{"formula": "the reaction Ru(chd)(CO)3* → Ru(cyclo[CH2CHCHCHCHCH])(CO)3* + H* on Ru(10-15) precovered with 5.9 NH per nm²", "case": "1.69 nm² cell, chd: 1,3-cyclohexadiene", "xc": "harmonic transition-state theory on optB88-vdW//rev-vdW-DF2", "remark": "the same calculation in rev-vdW-DF2 missed its lab check on clean surfaces' barriers; the layer rearranges into a higher form than its reference, and a lower one may exist; the search may have missed a lower arrangement of the layer; DFT didn't follow the whole path; may be too fast, as any rise to the separated fragments isn't counted", "log10 of the probability of reaction per impinging gas molecule at 300 °C, provided the layer does not block it": 0.0}
{"formula": "dissociation of adsorbed CH3OH into adsorbed CH3O and H on C6H6-precovered Mo(321) (1.2 C6H6 per nm²)", "case": "1.67 nm² cell", "xc": "harmonic transition-state theory on optB88-vdW//rev-vdW-DF2", "remark": "the same calculation in rev-vdW-DF2 missed its lab check on clean surfaces' barriers; any barrier to entering the layer is left out", "log10 of the probability of reaction per impinging gas molecule at 300 °C, provided the layer does not block it": 0.0}